DFT results

HSE06 predicts that Bi on Si's site in amorphous SiO2 (mean over sites) (remark: this method missed its lab check; a learned potential made the glass; HSE06 spreads holes too much in silica; only 1 of 6 sites gave a value) has a vertical level above valence band (charge -1 to -2) of 8.61 eV and a vertical level below conduction band (charge -1 to -2) of -1.05 eV.